Computed values

clean GaAs(110), reaction Sb2(g) → Sb2* (adsorption of a growth species), 1.35 nm² cell | rev-vdW-DF2//r²SCAN+rVV10 (remark: not checked against measurements) | E_ads (negative for exothermic adsorption) -1.64 eV
Si adsorbate on a ferromagnetic Ni(111) slab, 2.1 × 10¹⁴ Si atoms/cm², lowest-energy position | r²SCAN+rVV10 on rescaled rev-vdW-DF2 geometries (remark: the same calculation in rev-vdW-DF2 missed its lab check on pure metals) | E_ads of Si vs. bulk Si, negative if exothermic -0.43 eV
one N2 molecule on free-standing graphene containing a divacancy with 4 N atoms substituted at its rim | rev-vdW-DF2 on r²SCAN+rVV10 geometries (remark: r2SCAN+rVV10 missed its lab check on the few such cases measured) | E(physisorbed system) − E(clean surface) − E(free adsorbate) -0.160 eV
InAs(111)B-2×2 free of foreign adsorbates, reaction InCH3(g) → InCH3* (adsorption of a growth species), A = 1.92 nm² per surface cell | HSE06-D3(BJ)//r²SCAN+rVV10 (remark: not checked against measurements; includes a rearrangement of the surface) | E_ads (negative for exothermic adsorption) -1.81 eV
clean (110) surface of InSb, reaction As4(g) → As4* (adsorption of a growth species), A = 1.80 nm² per surface cell | r²SCAN+rVV10 (remark: not checked against measurements) | E_ads (negative for exothermic adsorption) -0.80 eV
one Ar atom on free-standing graphene with a divacancy | RPBE-D3(0) on r²SCAN+rVV10 geometries (remark: r2SCAN+rVV10 missed its lab check on the few such cases measured) | E(physisorbed system) − E(clean surface) − E(free adsorbate) -0.080 eV
atomic fluorine on Nb(110), 1.6 × 10¹⁴ F atoms/cm², lowest-energy position | RPBE on rescaled rev-vdW-DF2 geometries (remark: the same calculation in rev-vdW-DF2 missed its lab check on pure metals) | adsorption energy of F referenced to gaseous HF minus ½ H2, negative if exothermic -1.71 eV
P adatom on the mixed Si/Ti-terminated TiSi(210) surface, axes b < c < a, 1.0 P atoms/nm², most stable site | BEEF-vdW on rescaled rev-vdW-DF2 geometries (remark: the same calculation in rev-vdW-DF2 missed its lab check on pure metals) | binding energy of P to the surface with respect to gaseous PH3 minus 3/2 H2 (negative when exothermic) -0.97 eV
(111)A-oriented InP with a clean 2×2 surface, reaction P2(g) → P2* (adsorption of a growth species), A = 1.80 nm² per surface cell | ωB97M-V//r²SCAN+rVV10 (remark: not checked against measurements) | E_ads (negative for exothermic adsorption) -0.75 eV
atomic P on the Mo/Si-terminated tetragonal MoSi2(110) surface, 1.9 P atoms/nm², most stable site | r²SCAN+rVV10 on rescaled rev-vdW-DF2 geometries (remark: the same calculation in rev-vdW-DF2 missed its lab check on pure metals) | binding energy of P to the surface with respect to gaseous PH3 minus 3/2 H2 (negative when exothermic) -1.71 eV
one Xe atom on free-standing monolayer 1H-MoS2 with a hole of one ring (three Mo and three S columns) | r²SCAN+rVV10 (remark: r2SCAN+rVV10 missed its lab check on the few such cases measured; the empty sheet may be in a higher spin state) | E(physisorbed system) − E(clean surface) − E(free adsorbate) -0.630 eV
atomic S adsorbate on the Si-terminated PtSi (011) facet, lattice setting b < a < c, 1.3 × 10¹⁴ S atoms/cm², preferred site | BEEF-vdW on rescaled rev-vdW-DF2 geometries (remark: the same calculation in rev-vdW-DF2 missed its lab check on pure metals) | adsorption energy E_ad of sulfur with μ_S = E(H2S) − E(H2) (gas-phase molecules, E_ad < 0 exothermic) -0.92 eV